According to rev-vdW-DF2, Al(CH3)3 on a clean Pd(111) slab (molecularly adsorbed at 0.95 per nm²) (remark: the same calculation in r2SCAN+rVV10 missed its lab check; partly dissociated, with a bond stretched by over 18%; counts from the monomer, though the vapour can be largely dimers) has an adsorption energy, defined as E(adsorbate/surface) − E(surface) − E(free adsorbate) of -2.02 eV. According to r2SCAN ΔSCF, an In atom (neighbours O at 2.05, 2.16, 2.16, 2.21 and 2.38 Å; nearest metal Zn at 3.19 Å; 2.38 Å from the defect) at an O vacancy (charge +2; the missing O was bonded to 3 In and 1 Ga; nearest metals In at 2.0 Å, In at 2.4 Å, In at 2.7 Å, Ga at 2.9 Å and In at 3.2 Å) in amorphous indium gallium zinc oxide with an atomic ratio of In:Ga:Zn = 4:2:3 (remark: not checked against measurements; a learned potential made the glass; without the cell's charged background, about 0.2 eV higher per unit of positive charge) has an In 3d core-level shift (CLS) from the mean In binding energy in the pristine film of 0.48 eV. According to LC-ωPBE-D3(BJ)/SMD//B3LYP-D4, the aqueous cleavage of the Al-O bond of Al(OH)2(H2O)-OSi(OH)3 (a cluster model of a silicate of Al) by oxalic acid (3 further explicit waters, etchant at 1 mol/L, a path on which the metal first binds the new group) (remark: this method missed its lab check; includes the metal's uptake of water; the metal may hold too few waters; forms with a further bridge, which can be much lower, were left out) has a Gibbs free energy of the third intermediate (bond intact, new non-water ligand on the metal) relative to the separated reactants at 25 °C of -58.5 kJ mol⁻¹, a ΔG(isolated reactants → Al–O cleavage TS4) at 25 °C of -35.5 kJ mol⁻¹ and a G(product complex) − G(separated reactants) at 25 °C of -46.0 kJ mol⁻¹. According to B3LYP-D4/C-PCM, the intermediate in the aqueous cleavage of the Si-Br bond of Si(SiH3)3-Br (a cluster model of silicon after a halogen's etch) by water (helped by H3PO4) (3 further explicit waters, etchant at 1 mol/L, associative path; at this point: adduct) has a d(Si–Br) for the bond to the leaving group of 2.796 angstrom, an internuclear separation R(Si–O) of the new bond of 1.892 angstrom and an angle between the newly formed bond and the leaving-group bond of 177 deg. At the DFT (PBEsol) level, B at the Σ17 (530)[001] symmetric tilt grain boundary in bcc Mo (one solute atom per 0.87 nm²) (remark: only its sign in r2SCAN was checked against measurements) shows a change in Griffith work of interfacial separation per solute atom (Rice-Wang, negative if embrittling), solute at the energetically preferred site on either fracture surface of 0.23 eV. According to r2SCAN+rVV10, a 5-layer stack of BN in Ab Ca Ab Ba Ab stacking (stacking notation starts at the bottom, capitals mark anions) has an a (fixed at the monolayer value) of 2.498 angstrom. According to r2SCAN-D4//ωB97X-D3(BJ), loss of the allyl radical from gaseous Sn(C3H5) (remark: not checked against measurements; an atom's spin-orbit lowering may be too small) has an energy required to break the bond at T = 0 K of 2.00 eV. According to RPBE//rev-vdW-DF2, loss of one H atom from adsorbed CH3CH to the surface, forming CH3C* and H*, on Si-terminated TaSi2(10-12) (remark: not checked against measurements) has a ΔEr (each adsorbed species calculated separately) of -0.05 eV.